DFT results

rev-vdW-DF2//PBE0-D3(BJ) predicts that the gas-phase reaction Al(iPr-amd)(CH3)2 → Al(iPr-amd)(CH3) + CH3 (iPr-amd: N,N'-diisopropylacetamidinate) (remark: not checked against measurements) has a heat of reaction, ΔH, at 298 K of 339.3 kJ/mol.
DFT (r2SCAN) gives an O atom (neighbours In at 2.05 Å (which has 5 O), In at 2.09 Å (5 O), In at 2.17 Å (6 O); 2.53 Å from the defect) at an O vacancy holding one H (charge +1; as H on metal; the missing O was bonded to 4 In; nearest metals In at 2.1 Å, In at 2.2 Å, In at 2.2 Å, In at 2.4 Å and Zn at 3.5 Å) in non-crystalline In-Zn oxide of metal composition In:Zn = 1:1 (remark: not checked against measurements; a learned potential made the glass; without the cell's charged background, about 0.2 eV higher per unit of positive charge; with the core hole its sign may differ) an initial-state oxygen 1s core-electron binding energy minus its mean value in the film without defects of -0.09 eV and an O 1s binding energy shift without final-state effects, relative to the same atom in the absence of the defect of 0.35 eV.
hybrid DFT (HSE06) gives a molybdenum interstitial defect in baddeleyite-type HfO<sub>2</sub> (charge -3, spin 1/2, about C1 symmetry, nucleus: Hf with 7 O at 2.06 to 2.34 Å and 1 Mo at 2.73 Å, 2.73 Å from the atom with the most spin) (remark: hardly checked against measurements for such a metal; this charge is never the stable one; the orbital term is left out, and may be large; the isotropic part lacks core polarization) a ¹⁷⁷Hf HFC principal value A<sub>ii</sub> (lowest in magnitude) of 32.5 MHz, a ¹⁷⁷Hf HFC principal value A<sub>ii</sub> (second largest in magnitude) of 33.6 MHz and a largest-magnitude principal value of the ¹⁷⁷Hf hyperfine tensor of 41.6 MHz.
rev-vdW-DF2 predicts that the Ir(CH<sub>2</sub>CHCH<sub>2</sub>)<sub>2</sub>* + O* → Ir(CH<sub>2</sub>CHCH<sub>2</sub>)(CH<sub>2</sub>CHCH)* + OH* step on the (111) surface of Ir (remark: this method missed its lab check; the barrier may be far too high, as the path may not begin at the reactant's lowest pose) has an activation energy E<sub>a</sub> (reference: reactants adsorbed separately) of 1.33 eV.
hybrid DFT (HSE06) predicts that a Si atom (bonded to 3 O at 1.54 to 1.57 Å; 2.5 Å from the defect's centre; 4.8 Å into the amorphous SiO2 from the interface at the C face (000-1) of 4H-SiC) at an O vacancy (charge +2; 5.4 Å into the amorphous SiO2 from the interface at the Si face (0001) of 4H-SiC) in a stack of 4H-SiC with a nitrided SiO<sub>2</sub> dielectric on its polar faces (remark: one small model of the interface; atoms move off their sites) has a ground-state IAO charge of Si of 1.92 e.
HSE06 (partly with r²SCAN force constants) + T-matrix and Boltzmann transport gives interstitial Si in BN (F-43m) (neutral, 1e20 defects/cm³) (remark: the same calculation in r2SCAN missed its lab check; from a small supercell, whose images affect the defect strongly) a lattice thermal conductivity κ<sub>L</sub> at room temperature for a boundary mean free path of 20 nm of 49.1 W/mK, a lattice thermal conductivity κ<sub>L</sub> at room temperature for a boundary mean free path of 100 nm of 101 W/mK and a lattice thermal conductivity κ<sub>L</sub> at room temperature for a boundary mean free path of 1000 nm of 150 W/mK.
rev-vdW-DF2 gives Ta5 cluster adsorbed on monolayer MoS<sub>2</sub> (without surface reaction) (remark: the same calculation in r2SCAN+rVV10 missed its lab check; rests on an intact structure that is metastable against reacting with the surface) an energy of the heaped or upright form less the flat-lying form of -1.73 eV.
hybrid DFT (HSE06) predicts that a substitutional carbon impurity at the oxygen site complexed with a substitutional tin impurity at the silicon site in quartz (SiO<sub>2</sub>) (P3<sub>2</sub>21) (charge -1, spin 1/2, about C1 symmetry, nucleus: O with 2 Si at 1.60 to 1.61 Å, 2.86 Å from the atom with the most spin) has a ¹⁷O principal hyperfine coupling constant (smallest in magnitude) of -5.08 MHz, a ¹⁷O principal hyperfine coupling constant (middle by magnitude) of -5.12 MHz, a ¹⁷O principal hyperfine coupling constant (largest in magnitude) of -10.2 MHz and a core correction A<sub>1c</sub> to the ¹⁷O Fermi-contact hyperfine coupling of 1.03 MHz.